Computed values

When cubic Pd3 Sn1 (Fm-3m) (using the Ni$_{3}$Sn cell parameters) is calculated with PBEsol, the density of states within about 0.2 eV of the Fermi level is 0.324 states/eV per atom, the mean Fermi velocity is 10.09 10⁵ m/s, the elastic constant C11 is 504.1 GPa, the elastic constant C12 is 534.3 GPa and the elastic constant C44 is 246.5 GPa.
When ZrGeO4 (P4/nbm) (+2% biaxial strain in the (001) plane, other dimensions held) is calculated with HSE06 (remark: doubtful), the mean electron mass is 1.26 m_e.